(0001)-oriented beta-Si3N4 surface, 4.4 Å film; PBE; computed band-gap energy: 1.21 eV; vs measured: bulk Si3N4 (amorphous): band gap = 5.0 eV (298 K)